{"compound": "InAl2P3", "space_group": "Cc, monoclinic", "system": "point defect Va(P), Wyckoff position 4a (0.14, 0.09, 0.39)", "method": "r2SCAN with HSE06 band edges", "luminescence band width at 300 K for capture of a hole by the defect with charge 0 [eV]": 0.35}